When TiRh$_2$Ge$_2$ [I4/mmm] is calculated with r²SCAN+rVV10 (remark: doubtful: it includes the strain energy of another functional's geometry), the ΔE$_f$ is -0.47 eV per atom.